Q: What does r2SCAN shifted to the HSE06 gap give for O8 Se2 Tl1 Y1 (C2/m)?
A: The n (E ∥ b, λ = 589 nm) is 1.72, the index of refraction at 589 nm approximately perpendicular to the bc-plane is 1.72 and the n(589 nm) at 7° from c is 1.76.

Q: What does r2SCAN+rVV10 give for SrGeBi (Cmcm)?
A: The 6p-projected electron count per Bi site in the occupied bands is 3.5 and the EF-referenced center of mass of the occupied Bi 6p partial DOS is -2.52 eV.